Calculations on Y on Zr's site in HfZrO4 (Pc) (polar orthorhombic phase, Hf and Zr in alternate (001) planes, charge 0, spin 1/2, about C1 symmetry, nucleus: O with 2 Hf at 2.05 to 2.28 Å and 1 Zr at 2.18 Å, 2.39 Å from the atom with the most spin) with r2SCAN on HSE06 geometries (remark: a lower, rearranged state exists) yield a ¹⁷O quadrupole coupling constant of -4.32 MHz and a N↑ − N↓ in the atom's Voronoi cell of 0.280 electrons.
With DD-PBE0 + transition-state theory with r2SCAN prefactors, we obtain for amorphous indium magnesium oxide (In:Mg = 5:1 in atomic ratio) with interstitial hydrogen (mean over samples) (remark: a learned potential made the glass; the activation energy is too high, to judge by measurements on In-Ga-Zn oxides) a log10 of the defect diffusion coefficient in cm²/s for charge state +1 at 100 °C of -18.2, a log10 of the defect diffusion coefficient in cm²/s for charge state +1 at 200 °C of -14.7, a log10 of the defect diffusion coefficient in cm²/s for charge state +1 at 300 °C of -12.5 and a log10 of the defect diffusion coefficient in cm²/s for charge state +1 at 400 °C of -10.9.
With PBEsol + harmonic transition-state theory on rescaled r2SCAN geometries and vibrations, we obtain for S interstitial migration in cubic Al (Fm-3m, no. 225) (under 1 bar of S2, as if the solution stayed dilute and no compound formed) (remark: not checked against measurements; the barrier differs much at the rougher settings that chose the path) a log₁₀ of the permeability Φ (atoms m⁻¹ s⁻¹) at 100 °C of 1.0, a log₁₀ of the permeability Φ (atoms m⁻¹ s⁻¹) at 400 °C of 8.5 and a log₁₀ of the permeability Φ (atoms m⁻¹ s⁻¹) at 800 °C of 12.0.
With HISS, we obtain for a complex of a substitutional C impurity at the O site and an O monovacancy (C(O)–V(O)) in monoclinic Ga2O3 (on the O site with 3 Ga neighbours at a mean 1.91 Å and the O site with 4 Ga neighbours at a mean 2.01 Å, net spin 1 μB at charge -1 and 0 μB at charge -2, in a metastable form at charge -2) (remark: one charge is never the lowest (negative U); the host also self-traps holes; such barriers missed their lab check, and real ones can be far lower) a Marcus barrier for hole capture in charge state -2 of 2.48 eV.
With r2SCAN on r2SCAN+rVV10 geometries, we obtain for free-standing wz-AlN(10-10) (bulk space group P6_3mc, thickness of 6 cation layers) (3×2 cell, bare, doped with 1 Y for Al per 92 Å² cell, dopants in the second cation layer) (remark: not checked against measurements) a solution energy (taking up rock-salt YN and giving off wurtzite AlN) of 1.771 eV per Y and a change in vacuum-level offset upon doping (face nearer the dopants minus far face) of -0.25 eV.
With DFT-r2SCAN, we obtain for dissolved Fe in VN (P-6m2) (rich limits set by the pure elements or spontaneous vacancies, ignoring other compounds) (remark: this method missed its lab check; this route is in doubt) an activation energy for N-vacancy-mediated diffusion at equilibrium under V-rich conditions, referenced to the most stable site of 6.01 eV and an equilibrium Ea for N-vacancy-assisted diffusion from the ground-state site, N-rich of 14.14 eV.
With HSE06 on r2SCAN geometries, we obtain for an O atom (bonded to 1 Ga and 3 Zn; 3.91 Å from the defect) at interstitial H (charge +1; as a hydroxyl; nearest metals Zn at 2.3 Å, Ga at 2.4 Å, Zn at 2.5 Å, Ga at 2.7 Å and Ga at 3.2 Å) in amorphous ternary oxide containing gallium and zinc in a mole ratio of 2 to 1 (remark: such values missed their lab check; a learned potential made the glass; includes a lasting rearrangement of the glass) a nuclear quadrupole coupling constant C_Q of ¹⁷O of 1.77 MHz.
Calculations on an O vacancy with one H 4.0 Å away (charge 0; as H on metal; the missing O was bonded to 3 In and 1 Ga; the metals nearest to the vacant site are In at 1.8 Å, In at 1.9 Å, In at 2.5 Å, In at 3.3 Å and In at 3.4 Å) in non-crystalline In–Ga–Zn oxide with [In]:[Ga]:[Zn] = 4:1:1 with DFT-HSE06 (remark: not checked against measurements; a learned potential made the glass; it may ionize in a larger cell) yield a relative energy referenced to the average of the two adjacent charge states (if positive, not stable at any Fermi level) of 1.00 eV.